Calculations on gaseous Ti(OMe)4(NHMe2) (name: (dimethylamine)tetramethoxotitanium) with ωB97M-V//ωB97X-D3(BJ) (remark: DFT may falsely share the charge between the ion's pieces) yield a change in the cation's energy on relaxing from the neutral's geometry (the cation is in loosely held pieces) of -1.54 eV.